Calculated properties

At the r²SCAN+rVV10 level, hexagonal Co4RuNi (P-6m2) shows a ΔEf of 0.09 eV/atom.
According to DFT-LDA, hexagonal Sc6PtS2 (P-62m) (remark: doubtful: it includes the strain energy of another functional's geometry) has a ΔEf of -1.19 eV/atom.